{"formula": "Mn2Fe3Pd3Ni2 (110) surface", "sg": "P4mm", "case": "film thickness 5.7 Å", "xc": "r2SCAN", "remark": "not the ground state", "total magnetic moment per atom [Bohr magnetons per atom]": 2.0}
{"formula": "KAgCO3 (potassium silver carbonate)", "sg": "Pcca", "xc": "SevenNet-0+D3(BJ) (machine-learned potential)", "incompressibility [GPa]": 35}
{"formula": "Ga4BP4Sb", "case": "thin film exposing the (11-20) face, slab thickness of about 8 Å, surface indexed in the ordered cell", "xc": "HISS", "remark": "doubtful: this k-mesh is coarse for a metal", "E_vac − E_CBM [eV]": 4.1}
{"formula": "ZrTiC2 (11-20) surface", "sg": "R-3m", "case": "film thickness 8.0 Å", "xc": "HSE06", "vacuum work function [eV]": 3.8}
{"formula": "CaRhN", "sg": "P4/mmm", "case": "F-for-N substitution, 1/8 substitution", "xc": "r²SCAN+rVV10", "substitution energy E_sub [eV]": -1.6}
{"formula": "Pt2Pd5 (001) surface", "sg": "C2/m", "case": "film thickness 6.1 Å", "xc": "PBEsol", "vacuum work function [eV]": 4.9}
{"formula": "Ca3CoMnO6", "sg": "R-3c", "xc": "PBEsol", "maximum spin magnetic moment on a single atom [Bohr magnetons]": 2.568}
{"formula": "ScIn6AlN8", "sg": "C2/m", "case": "neutral In vacancy (site 1 of 3), 32-atom cell", "xc": "r2SCAN", "mean radial shift ⟨Δr⟩ of the defect's first neighbours (negative if inward) [Å]": 0.105, "max. displacement of host atoms [Å]": 0.519}
{"formula": "WMoS2Se2", "case": "atomically thin sheet", "xc": "vdW-DF2", "remark": "doubtful", "E_vac − E_CBM [eV]": 5.0}
{"formula": "La2Rh4Ga3Al", "sg": "C222", "case": "Si-for-Ga substitution (5-fold site), 1/9 substitution", "xc": "r2SCAN", "a [Å]": 6.058, "b lattice parameter [Å]": 6.064, "length of lattice vector c [Å]": 10.17, "⟨dNN⟩ (dopant site, 5-fold coordination) [Å]": 2.390, "ΔV_atom/V_atom [%]": -0.746}
{"formula": "TaWReS6", "sg": "Cm", "case": "atomically thin sheet, 3 layers thick", "xc": "r²SCAN+D3(BJ)", "mean nearest-neighbour distance [Å]": 2.399, "vertical distance between the top and bottom atoms [Å]": 15.60, "average layer-to-layer distance [Å]": 6.209}
{"formula": "MgGa2SnN4", "sg": "Pmm2", "xc": "r2SCAN", "calculated energy band gap [eV]": 0.9}
{"formula": "MnCo2Al3", "sg": "P4/mmm", "xc": "PBEsol", "elastic stiffness c13 [GPa]": 131.8, "elastic stiffness c33 [GPa]": 223.5, "elastic stiffness c44 [GPa]": 150.2, "maximum spin magnetic moment on a single atom [Bohr magnetons]": 1.965, "Poisson's ratio (Voigt–Reuss–Hill average)": 0.243, "longitudinal wave velocity of the polycrystalline aggregate [km s⁻¹]": 7.278}
{"formula": "La3IrNi2Sn3", "sg": "P-62m", "xc": "TM", "mean density of states in a window of roughly ±0.2 eV centred on EF [states/eV per atom]": 0.460}
{"formula": "α-molybdenum diboride", "case": "Zr-for-Mo substitution, 1/18 substitution", "xc": "r²SCAN+D3(BJ)+SOC", "mean density of states in a window of roughly ±0.4 eV centred on EF [states/eV per atom]": 0.455}
{"formula": "Rb2P3", "sg": "Fmmm", "case": "neutral Rb vacancy defect (10-fold site), 30-atom host supercell", "xc": "LDA", "calculated maximum gap around the Fermi energy [eV]": 0.474, "calculated highest occupied to lowest unoccupied eigenvalue gap [eV]": 0.000}
{"formula": "TiNbRh6In4", "sg": "I4/mmm", "xc": "r2SCAN", "crystallographic density Dx [g/cm^3]": 10.34, "mean nearest-neighbour distance [Å]": 2.720, "a [Å]": 4.427, "length of lattice vector c [Å]": 19.96, "mean nearest-neighbour (NN) distance of titanium for a coordination number of 8 [Å]": 2.654, "mean nearest-neighbour (NN) distance of niobium for a coordination number of 8 [Å]": 2.654}
{"formula": "YPdGa2Al4", "sg": "P4/mmm", "case": "neutral Y self-interstitial, 32-site supercell, all Δμ = 0 relative to the elemental phases", "xc": "LDA", "remark": "doubtful: it includes the strain energy of another functional's geometry", "formation energy E_f [eV]": 1.7}
{"formula": "Al5AsSe4", "sg": "Immm", "xc": "LDA", "mean density of states in a window of roughly ±0.4 eV centred on EF [states/eV per atom]": 0.331}
{"formula": "VHf2TaC4", "sg": "R-3m", "case": "neutral interstitial N, 32-atom host supercell", "xc": "r2SCAN", "max. displacement of host atoms [Å]": 1.453}
{"formula": "Pt2NiSi4 (11-20) surface", "sg": "R-3m", "case": "film thickness 9.4 Å", "xc": "mBEEF", "mean density of states in a window of roughly ±0.2 eV centred on EF [states/eV per atom]": 0.417}
{"formula": "Sr6MgAg (100) surface", "sg": "I4/mmm", "case": "film thickness 14.3 Å", "xc": "HSE06", "remark": "doubtful: it includes the strain energy of another functional's geometry", "surface energy [J/m2]": 0.4}
{"formula": "PdCuIn4", "sg": "I422", "case": "neutral Pd vacancy, 24-atom cell", "xc": "r2SCAN", "remark": "doubtful", "mean density of states in a window of roughly ±0.4 eV centred on EF [states/eV per atom]": 0.371}
{"formula": "Cu2CrSe4", "case": "Bi-for-Cu substitution in a sheet, 1/8 substitution", "xc": "PBEsol", "vacuum work function [eV]": 4.8}
{"formula": "Mg5Pd4In4", "sg": "I4/m", "xc": "HSE06", "remark": "doubtful: it includes the strain energy of another functional's geometry", "heat of formation [eV per atom]": -0.6}
{"formula": "LaYS2", "sg": "R-3m", "case": "neutral S vacancy, 28-atom cell", "xc": "r2SCAN", "mean radial shift ⟨Δr⟩ of the defect's first neighbours (negative if inward) [Å]": 0.033, "max. displacement of host atoms [Å]": 0.038}
{"formula": "LaYMo2O8", "sg": "I-4m2", "xc": "HSE06", "remark": "doubtful: it includes the strain energy of another functional's geometry", "heat of formation [eV per atom]": -2.6}
{"formula": "SrAg6Zn6", "sg": "C2/m", "case": "neutral Ag vacancy defect (site 1 of 3), 26-site supercell, all Δμ = 0 relative to the elemental phases", "xc": "AM05", "remark": "doubtful: it includes the strain energy of another functional's geometry", "formation energy E_f [eV]": 1.7}
{"formula": "Y8GeP3Te4", "sg": "R-3m", "case": "I-for-Te substitution (site 1 of 2), 1/8 substitution", "xc": "LDA", "mean density of states in a window of roughly ±0.4 eV centred on EF [states/eV per atom]": 0.354}
{"formula": "Cs3RbPd2H4", "sg": "Amm2", "xc": "PBEsol", "conduction-band effective mass [m₀]": 0.38}
{"formula": "Na2CdPbO4", "sg": "P2/m", "case": "Al-for-Pb substitution, 1/4 substitution", "xc": "HISS", "calculated highest occupied to lowest unoccupied eigenvalue gap [eV]": 0.248, "total spin moment ms of the cell [Bohr magnetons]": 1, "maximum spin magnetic moment on a single atom [Bohr magnetons]": 0.329}
{"formula": "SnSi3", "sg": "Pm", "case": "neutral Si vacancy defect (site 2 of 9), 24-atom host supercell", "xc": "HSE06", "mean density of states in a window of roughly ±0.4 eV centred on EF [states/eV per atom]": 0.151}